Calculated properties

[transition-state theory on rev-vdW-DF2//r2SCAN+rVV10 (no better than guessing on published processes)] Cu(111) (bare) versus β-phase Si3N4(0001) terminated by OH at 6.0 per nm² and NH at 6.0 per nm², initial uptake of HfCl4 after the inhibitor acetylacetone (enol) (100 Pa; a layer with a one-molecule gap in each cell wherever it stays), precursor at 10 Pa (remark: this method missed its lab check on sticking probabilities; first steps on ideal surfaces, not a film's selectivity; the limits are for a further step that takes 1 s or no time; the slab has a lower form; this approach missed its lab check on selectivity; uptake on Cu(111) may be too high; uptake on hydroxylated Si3N4 may be too low): lower limit of log10 of the uptake rate on Cu(111) over that on hydroxylated Si3N4 at 150 °C = -8.8, lower limit of log10 of the uptake rate on Cu(111) over that on hydroxylated Si3N4 at 250 °C = -1.8, lower limit of log10 of the uptake rate on Cu(111) over that on hydroxylated Si3N4 at 350 °C = -3.3, upper bound of log10 of the Cu(111)-to-hydroxylated-Si3N4 uptake-rate ratio at 150 °C = 9.2, upper bound of log10 of the Cu(111)-to-hydroxylated-Si3N4 uptake-rate ratio at 250 °C = 8.4, upper bound of log10 of the Cu(111)-to-hydroxylated-Si3N4 uptake-rate ratio at 350 °C = 7.7